Computed values

Within LDA, a neutral C-on-Ni antisite in ScCo2NiC (P4/mmm) (30-atom cell) is found to have a density of states within about 0.4 eV of the Fermi energy of 0.647 states/eV per atom.

Ca_Sr in SrMgPdZn (R3m, No. 160) (1 out of 13) was studied in HSE12s, where its density of states within about 0.4 eV of the Fermi energy equals 0.440 states/eV per atom.

Mg_Ag (next to 10 Ag and 2 Al) in Ag₂Al (P2/m, No. 10) (1 out of 16) was studied in OFR2, where its density of states within about 0.4 eV of the Fermi energy equals 0.261 states/eV per atom.

Zr_Hf in HfTa₃C₂ (P3̄m1, No. 164) (1 out of 6) was studied in HSE, where its density of states within about 0.4 eV of the Fermi energy equals 0.341 states/eV per atom.

Within MS0, V_Ti (q = 0) (site 4 of 4) in Ti₇CN₆ (C2/m, No. 12) (42-atom host supercell) is found to have a density of states within about 0.4 eV of the Fermi energy of 0.318 states/eV per atom.

Sc substituting for Mo in cubic perovskite BaMoO3 (Pm-3m) (1 in 8) was studied in LDA, where its density of states within about 0.4 eV of the Fermi energy equals 0.337 states/eV per atom.

Within AM05, TiMo₂RuN₄ (P3̄m1, No. 164) is found to have a density of states within about 0.4 eV of the Fermi energy of 0.638 states/eV per atom.

Mo₄C₃Si (Pmm2, No. 25) was studied in vdW-DF, where its density of states within about 0.4 eV of the Fermi energy equals 0.372 states/eV per atom.